formula & case & functional & remark & average inclination of the tails to the substrate normal [°] \\
\hline
pristine Cu(100) & ordered monolayer of the phosphonic acid C6H7O3P (R-PO(OH)2 → RPO3* + H2, R = phenyl), packing density 3.94 molecules/nm², 2 per supercell & rev-vdW-DF2 & this kind of calculation missed its lab check; such tilts were far too large & 12 \\